We ran r2SCAN with spin-orbit coupling on the lutetium silver copper telluride Lu₂AgCuTe₄ [P4̄] and found that its VBM spin splitting (r2SCAN) is 1 meV, its r2SCAN Rashba coefficient αR at the valence band maximum is 0.10 eV Å, its conduction-band-edge spin splitting calculated with r²SCAN is 0.000 meV and its valence-band-edge valley splitting calculated with r²SCAN is 0.000 meV.